| crystal | space group | method | result |
|---|---|---|---|
| rhombohedral Cr3GaRhV3 | R3, No. 146 | PET-OMat-S (machine-learned potential) | G_VRH 100.0 GPa; Hill-averaged Young's modulus 256.0 GPa; elastic constant C11 322.3 GPa; elastic constant C12 126.4 GPa; elastic constant C13 133.1 GPa; elastic constant C33 312.8 GPa |
| monoclinic Ga2Li2S6Si | Cc, No. 9 | MACE-MPA-0+D3(BJ) (machine-learned potential) | G_VRH 20.73 GPa; Hill-averaged Young's modulus 52.76 GPa; ν_VRH 0.272; polycrystalline longitudinal sound velocity 4.846 km s⁻¹; speed of sound (shear waves, polycrystal) 2.711 km s⁻¹; Debye characteristic temperature from elastic data 331.0 K |
| monoclinic Cd3Mg2SeTe4 | Cm, No. 8 | PET-MAD-S 1.6 (machine-learned potential) | G_VRH 13.05 GPa; Hill-averaged Young's modulus 35.18 GPa; ν_VRH 0.348; polycrystalline longitudinal sound velocity 3.388 km s⁻¹; speed of sound (shear waves, polycrystal) 1.635 km s⁻¹; Debye characteristic temperature from elastic data 170.3 K |
| Ca3PdCu | P21/m | PET-OMAD-S (machine-learned potential) | G_VRH 16.41 GPa; Hill-averaged Young's modulus 42.96 GPa; ν_VRH 0.309; polycrystalline longitudinal sound velocity 3.926 km s⁻¹; speed of sound (shear waves, polycrystal) 2.063 km s⁻¹; Debye characteristic temperature from elastic data 234.9 K |